According to transition-state theory on rev-vdW-DF2//r²SCAN+rVV10, the etch step (*O)SiF3 + HBr(g) → *OH + SiBrF3(g) (HBr breaking the last Si-O back bond; once the site has reacted with 1 HF) on (0001) face of alpha-quartz SiO2 bearing 9.7 geminal silanols per square nanometer (simulation cell of 1.44 nm²) (remark: r2SCAN+rVV10 missed its lab check on barriers) has a log10 of the elementary-step rate per free surface site in s⁻¹ from the gas at p = 1 Torr and T = 25 °C of -21.2, a log10 of the elementary-step rate per free surface site in s⁻¹ from the gas at p = 1 Torr and T = 250 °C of -11.2, a log10 of the elementary-step rate per free surface site in s⁻¹ from the gas at p = 1 Torr and T = 600 °C of -5.9, a log10 of the rate constant in s⁻¹ for reaction from the adsorbed state at 25 °C of -14.3 and a log10 of the rate constant in s⁻¹ for reaction from the adsorbed state at 250 °C of -3.0.
At the transition-state theory on r²SCAN+rVV10 level, the reaction SiHCl3(g) → SiHCl2* + Cl* (dissociative adsorption) at two neighbouring top atoms (bare Si and bare Si) on Si(111) surface with all other surface sites capped by H (A = 1.15 nm² per surface cell) (remark: this method missed its lab check on barriers) shows a common logarithm of the barrier-crossing frequency per free site, in s⁻¹, from the gas at 1 Torr and 400 °C of 0.8, a common logarithm of the barrier-crossing frequency per free site, in s⁻¹, from the gas at 1 Torr and 600 °C of 1.0, a common logarithm of the barrier-crossing frequency per free site, in s⁻¹, from the gas at 1 Torr and 800 °C of 1.2, a common logarithm of the barrier-crossing frequency per free site, in s⁻¹, from the gas at 1 Torr and 1000 °C of 1.3, a log10 of the rate constant in s⁻¹ from the adsorbed state at 400 °C of 9.6 and a log10 of the rate constant in s⁻¹ from the adsorbed state at 600 °C of 10.1.